{"compound": "Ga_Hf near the a-HfO₂/a-In₃GaZn₂O₈ interface", "system": "5.8 Å into the amorphous HfO2 from interface 1, at a site bonded to 6 O", "method": "HISS", "remark": "one site in one model; a metastable level in HSE06; the same calculation in HSE06 missed its lab check", "E(0/-1) − EV, with EV of amorphous In₃GaZn₂O₈ [eV]": 0.72}
{"compound": "N_O near the a-Al₂O₃/a-In₃GaZn₂O₈ interface", "system": "0.1 Å into the amorphous In3GaZn2O8 from interface 1, at a site bonded to 1 Al + 1 Ga + 1 In", "method": "HSE06", "remark": "one site in one model; one charge is only metastable; the glass itself may hold the carrier; includes a wider rearrangement of the stack; an unsure charge correction; its depth differs with its charge; this method missed its lab check", "E(+3/+2) − EV, with EV of amorphous In₃GaZn₂O₈ [eV]": 2.66, "conduction band minimum of amorphous In₃GaZn₂O₈ minus the (+3/+2) charge transition level [eV]": -0.40, "E(+3/+2) − EV, with EV of amorphous Al₂O₃ [eV]": 2.49, "conduction band minimum of amorphous Al₂O₃ minus the (+3/+2) charge transition level [eV]": 2.95}